Calculated properties

Calculations on As on Si's site next to a vacancy of C in 4H-SiC in P63mc (4H polytype, charge +2, spin 1/2, on the hexagonal site of C and the hexagonal site of Si, about C3v symmetry, nucleus: C with 4 Si at 1.88 to 1.89 Å, 4.78 Å from the atom with the most spin, mean of 3 alike) with r²SCAN on HSE06 geometries (remark: in a test radical the isotropic part was over 25% off the all-electron value) yield an isotropic ¹³C hyperfine coupling constant of 7.06 MHz and a ¹³C anisotropic hyperfine parameter b (A∥ = a + 2b) of 1.23 MHz.